DFT results

* methylated amorphous SiO2 (a model of SiOCH), with 2.8 Si-CH3 and 1.4 OH per nm², carrying the product of O-H* + Mo(C6H6)2 → O-Mo(C6H6)(C6H6·H)*, reaction Mo(C6H6)(C6H6·H)* + H2 → MoH(C6H6)* + C6H6·H2, 1.45 nm² supercell, gas pressure 10 Pa: transition-state theory on optB88-vdW//r²SCAN+rVV10 (remark: not checked against measurements; a lower path may exist; one patch of a glass that a learned potential made; the slab may have a lower form; with estimated vibrations) base-10 logarithm of the unimolecular rate constant from the adsorbed state in s⁻¹ at 250 °C 1.1
* Mo(cht)(CO)3-dosed a-HfO2, 6.7 OH/nm², i.e. Mo(cht)(CO)3 → Mo(cht)(CO)2* + CO, H2 adsorbed, simulation cell cross-section 1.19 nm²: transition-state theory on HSE06-D3(BJ)//r²SCAN+rVV10 (remark: not checked against measurements; one patch of a glass that a learned potential made; the precursor's own reaction is doubtful; the reference surface relaxed to a lower form) log10(k_des/s⁻¹) for molecular desorption at 150 °C 12.9, log10(k_des/s⁻¹) for molecular desorption at 250 °C 13.0, log10(k_des/s⁻¹) for molecular desorption at 350 °C 13.0, log10(k_des/s⁻¹) for molecular desorption at 450 °C 13.0
* bare (111) face of copper, H2 adsorbed on a full inhibitor layer of 1,3-dimethylimidazol-2-ylidene (bound by IMe → C5H7N2* + ½ H2; 3.4 per nm²), simulation cell cross-section 1.48 nm²: rev-vdW-DF2//r²SCAN+rVV10 (remark: r2SCAN+rVV10 missed its lab check on layers' densities and losses) ΔE_ads for the molecularly adsorbed state (negative = stable) -0.06 eV
* TiN (100), bare, reaction MoO2(acac)2 → MoO2(acac)* + acac* (MoO2(acac)2 = bis(acetylacetonato)dioxomolybdenum), simulation cell cross-section 1.78 nm²: rev-vdW-DF2//r²SCAN+rVV10 (remark: r2SCAN+rVV10 missed its lab check on barriers; a higher saddle may lie on the way; crowded by its periodic images; the adsorbed molecule has a nearly broken bond; the saddle may be that of another motion) reaction barrier from the adsorbed state 0.92 eV
* bare (110) face of tungsten, H2O adsorbed on a full inhibitor layer of aniline (bound by aniline → C6H6N* + ½ H2; 2.7 per nm²), simulation cell cross-section 1.48 nm²: transition-state theory on rev-vdW-DF2//r²SCAN+rVV10 (remark: r2SCAN+rVV10 missed its lab check on layers' densities and losses) Arrhenius E_des for intact molecular desorption at 250 °C 0.25 eV, log10(k_des/s⁻¹) for molecular desorption at 150 °C 12.3, log10(k_des/s⁻¹) for molecular desorption at 250 °C 12.8
* buckled-dimer p(2×2) phase of the clean (100) face of germanium, reaction Si3H8 → SiH(SiH3)2* + H*, simulation cell cross-section 1.28 nm²: optB88-vdW//r²SCAN+rVV10 (remark: not checked against measurements) adsorbed-product state energy with respect to the isolated reactants -1.74 eV
* clean NiSi(010) (Pnma setting, b the shortest axis), reaction MoCl5 → MoCl4* + Cl* at a full inhibitor layer of butanethiol (bound by BuSH → C4H9S* + H*; 4.4 per nm²), 1.13 nm² supercell, gas pressure 10 Pa: transition-state theory on r²SCAN+rVV10 (remark: not checked against measurements; each molecule is taken to wait as the bound ion; the adsorbed precursor is ionized, so this holds only at about one per cell; the slab has a lower form; with estimated vibrations) log10 of the frequency factor for reaction of the adsorbed molecule in s⁻¹ at 400 °C 12.5, base-10 logarithm of the unimolecular rate constant from the adsorbed state in s⁻¹ at 400 °C 0.5
* bare (0001) face of ruthenium, reaction C4H7O2* → C4H7O* + O* at a full inhibitor layer of butanoic acid (bound by nPrCOOH → C4H7O2* + ½ H2; 6.3 per nm²), simulation cell cross-section 1.57 nm²: transition-state theory on rev-vdW-DF2//r²SCAN+rVV10 (remark: r2SCAN+rVV10 missed its lab check on layers' densities and losses; faster ways of decomposing weren't searched; the product can fall back, so it assumes a further step that takes 1 s; the products may lie far above their lowest places; with estimated vibrations) log10 of the net turnover frequency in s⁻¹ at 150 °C, neglecting competing reactions -10.6, log10 of the net turnover frequency in s⁻¹ at 250 °C, neglecting competing reactions -8.6, log10 of the net turnover frequency in s⁻¹ at 350 °C, neglecting competing reactions -7.3, log10 of the net turnover frequency in s⁻¹ at 450 °C, neglecting competing reactions -6.3
* amorphous WO3 with 4.1 OH per nm² (a model of tungsten's native oxide), carrying the product of Mo(PhEt)2 → Mo(PhEt)* + PhEt, H2 adsorbed, simulation cell cross-section 1.46 nm²: rev-vdW-DF2//r²SCAN+rVV10 (remark: not checked against measurements; one patch of a glass that a learned potential made; the precursor's own reaction is doubtful) ΔE_ads for the molecularly adsorbed state (negative = stable) -0.11 eV
* amorphous Si3N4 surface with 4.3 NH2 nm⁻² and 4.3 NH nm⁻², reaction N-H* + Ru(EtCp)2 → N-Ru(EtCp)* + EtCpH (Ru(EtCp)2 = bis(ethylcyclopentadienyl)ruthenium) at a full inhibitor layer of (3-aminopropyl)triethoxysilane (bound by APTES → SiC9H22NO3* + H*; 1.7 per nm²), less one molecule per cell,, 1.16 nm² supercell, gas pressure 10 Pa: transition-state theory on optB88-vdW//r²SCAN+rVV10 (remark: not checked against measurements; an unconfirmed saddle; its edge-sharing tetrahedra may be unusually reactive; one patch of a glass that a learned potential made; the separated products may be too high; the slab has a lower form; with estimated vibrations) log10 of the net turnover frequency in s⁻¹ at 150 °C, neglecting competing reactions -19.0, log10 of the net turnover frequency in s⁻¹ at 250 °C, neglecting competing reactions -12.6, log10 of the net turnover frequency in s⁻¹ at 350 °C, neglecting competing reactions -10.0
* wz-CoO(0001) with 5.7 bridging OH nm⁻², as a model of the native oxide on cobalt, reaction MoO2Cl2 → MoO2Cl* + Cl* at a full inhibitor layer of butylphosphonic acid (bound by BuPO3H2 → PC4H10O3* + H*; 2.8 per nm²), simulation cell cross-section 1.40 nm²: r²SCAN+rVV10 net Bader charge of the reacting Co atom at the TS 1.29 e, net Bader charge of the reacting O atom at the TS -1.30 e, net Bader charge of the reacting Mo atom at the TS 2.62 e, net Bader charge of the reacting Cl atom at the TS -0.64 e
* amorphous Al2O3 surface bearing 7.2 OH groups per nm², reaction MoCl5 → MoCl4* + Cl* at a full inhibitor layer of pinacolborane (bound by HBpin + H* → BC6H12O2* + H2; 2.7 per nm²), less one molecule per cell,, 1.11 nm² supercell, gas pressure 10 Pa: transition-state theory on optB88-vdW//r²SCAN+rVV10 (remark: not checked against measurements; from a constrained structure, not a true saddle; one patch of a glass that a learned potential made; the slab has a lower form; with estimated vibrations) base-10 logarithm of the unimolecular rate constant from the adsorbed state in s⁻¹ at 400 °C 6.8